Simulation summary

Crystal & Symmetry & Case & Functional & Remark & Result \\
\hline
Ru$_{2}$RhAl$_{3}$ & Cmmm, No. 65 & - & r²SCAN & - & lowest zone-centre optic mode frequency (negative when imaginary) 133.0 cm⁻¹ \\
GaAl$_{3}$AsSb$_{3}$ & P3m1, No. 156 & +2.4% strain along the [0001] axis, no transverse cell relaxation & revM06 & - & theoretical E$_{g}$^dir 1.594 eV; strain energy per atom 4.983 meV/atom; uniaxial stress σ (positive in tension) 2.800 GPa \\
GaAlN$_{2}$ & R-3m, No. 166 & - & GGA-PBEsol & without LO-TO splitting & maximum zone-center phonon frequency (no LO-TO splitting) 683 cm⁻¹ \\
LiHgI$_{3}$ & C2/m, No. 12 & - & r²SCAN & - & volumetric mass density 5.363 g/cm3; mean NN distance 2.833 Å; length of lattice vector a 19.07 Å; unit-cell parameter b 4.482 Å; lattice parameter c 8.726 Å; interaxial angle β in the conventional cell 102.4 degrees \\
BaAg$_{2}$SnO$_{4}$ & I222, No. 23 & - & OFR2 & - & electronic DOS in a window of about ±0.2 eV centered on the Fermi energy 0.049 states/eV per atom \\
WAl & P6$_{3}$/mmc, No. 194 & fixed TaAl cell & GGA-PBEsol & - & electronic DOS in a window of about ±0.2 eV centered on the Fermi energy 0.639 states/eV per atom; mean Fermi speed 5.848 10⁵ m/s; directionally averaged bare plasma frequency 6.346 eV; free-carrier plasma energy in the ab plane 5.965 eV; intraband plasma energy for polarisation parallel to the c axis 7.048 eV; orientationally averaged ρλ figure of merit 7.937 10⁻¹⁶ Ω m² \\
In3Ga2As4Sb & R3m & - & PET-OMAD-S (machine-learned potential) & - & atomic volume 27.2 Å³ per atom \\
Ge$_{2}$W & I4/mmm, No. 139 & - & r²SCAN & - & atomic volume 15.1 Å³ per atom \\